Calculated properties

r²SCAN run on Zr6AlAs2 in #189 finished: shear modulus = 67.0 GPa, Young's modulus = 170 GPa, Poisson ratio = 0.27, density = 6.56 g/cm³, hydrostatic bulk modulus = 123 GPa, universal anisotropy index = 0.13
r2SCAN shifted to the HSE06 gap run on La4TiO4Se4 in #12 finished: refractive index at 589 nm (along c) = 2.46, refractive index at 589 nm (perpendicular to the bc plane) = 2.55, refractive index at 589 nm (along b) = 3.82
HSE run on Ag2Sn3Se4 in #12 finished: calculated least direct gap = 0.55 eV, calculated band gap with spin-orbit coupling = 0.49 eV, calculated least direct gap with spin-orbit coupling = 0.52 eV
r2SCAN shifted to the HSE06 gap run on Na2PdSeS in #36 finished: calculated onset above band gap = 0.59 eV, onset of direct absorption at 10 per μm = 2.54 eV, direct absorption at 589 nm = 0.00 per μm, efficiency of an ideal solar cell 0.5 μm thick by direct absorption = 10.4 %
HSE run on Li5ReN4 in #59 finished: calculated least direct gap = 4.08 eV, calculated band gap with spin-orbit coupling = 4.08 eV, calculated least direct gap with spin-orbit coupling = 4.08 eV
r²SCAN run on IrPtB in P21/m finished: absorption of a small sphere in water (400 to 700 nm) = 19 μm²/μm³, absorption of a small sphere in water (700 to 1350 nm) = 3.4 μm²/μm³
r²SCAN run on Sr2Ga2F10·H2O in Cmce finished: field gradient Vzz (O) = -13.7 ×10²¹ V/m², field gradient's asymmetry (O) = 0.50, quadrupole coupling size (O) = 8.46 MHz, highest NQR line (O) = 2.43 MHz, field gradient Vzz (H) = 3.15 ×10²¹ V/m², field gradient's asymmetry (H) = 0.14
r²SCAN run on Cu3TcCl8 in #5 finished: volume = 22 Å³/atom
r2SCAN+rVV10 run on C6H16Cl2N4O10 in P21/c finished: nearest neighbours (H–N) = 1.02 Å, nearest neighbours (C–H) = 1.09 Å, nearest neighbours (C–O) = 1.23 Å, nearest neighbours (O–Cl) = 1.44 Å
r²SCAN run on BaAg2GaS4 in #23 finished: interband ε2 (0.5 eV) = 13, interband ε2 (0.75 eV) = 8.3, interband ε2 (1 eV) = 4.1, interband ε2 (1.25 eV) = 2.7, interband ε2 (1.5 eV) = 2.5, interband ε2 (2 eV) = 1.9
r²SCAN run on Tm(SeO3)Cl in #62 finished: hole mass (along a) = 2.5 m_e, hole mass (along c) = 3.3 m_e, hole mass (along b) = 8.0 m_e
r2SCAN+rVV10 run on Ba8NSe3S3 in R-3m finished: electrons per atom (filled shells, S 3p) = 5.4, band centre from the Fermi level (filled shells, S 3p) = -3.46 eV